Simulation summary

## iron-aluminum-boron glass (74 at.% Fe, 13 at.% Al and 13 at.% B)
r²SCAN results
remark: a learned potential made the glass
harmonic specific heat at 500 K: 0.512 J/(g K)
harmonic specific heat at 600 K: 0.520 J/(g K)

## amorphous Si88C7H5 at 2.243 g/cm³
r2SCAN+rVV10 results
remark: a learned potential made the glass; this method failed its lab check; its conductivities tend to be low
AF thermal conductivity at 600 K: 0.781 W/m-K

## Si-Sr-Al-O glass (cation ratio Si:Sr:Al = 44:44:12)
a learned potential results
ρ: 3.431 g cm⁻³
atomic density: 66.117 atoms/nm³
average cation coordination: 5.284

## amorphous Ta34La30Ti27Si9 oxide
r2SCAN with HSE06's shift results
remark: a learned potential made the glass
computed Tauc optical gap: 4.488 eV
real part of the refractive index at 633 nm: 2.084

## molybdenum-tungsten-boron glass (54 at.% Mo, 6 at.% W and 40 at.% B)
r²SCAN results
remark: a learned potential made the glass; this method failed its lab check
thermal conductivity (electronic + lattice) at 300 K: 5.38 W/m-K
electronic contribution to the thermal conductivity at 300 K: 4.75 W/m-K
phonon thermal conductivity at 300 K: 0.64 W/m-K

## amorphous Hf58La34Sr8 oxide
r2SCAN+rVV10 results
remark: a learned potential made the glass; this method failed its lab check; its conductivities tend to be low
AF thermal conductivity at 600 K: 0.842 W/m-K

## arsenic-tellurium-sulfur glass (8 at.% As, 60 at.% Te and 32 at.% S)
r2SCAN+rVV10 results
remark: a learned potential made the glass; its conductivities tend to be high
300 K min. thermal conductivity (Cahill-Pohl): 0.25 W/m-K
glass-limit thermal conductivity from Cahill's formula for T ≫ ΘD: 0.26 W/m-K
P-wave velocity VP: 2.27 km s⁻¹
shear wave speed: 1.21 km s⁻¹

## zirconium-tantalum-copper-silicon glass (67 at.% Zr, 15 at.% Ta, 8 at.% Cu and 10 at.% Si)
r²SCAN results
remark: a learned potential made the glass
ρ: 7.723 g cm⁻³
⟨CN⟩: 12.227
mean bond length: 3.087 Å
formation energy E_f: -0.080 eV atom⁻¹